{"formula": "one Xe atom on freestanding graphene perforated by a six-carbon, single-hexagon pore", "case": "in the van der Waals well", "xc": "RPBE-D3(0) on r2SCAN+rVV10 geometries", "size of the largest atomic moment that opposes the main one (in its PAW sphere) [μB]": 0.53, "size of the largest atomic moment (in its PAW sphere) [μB]": 0.53}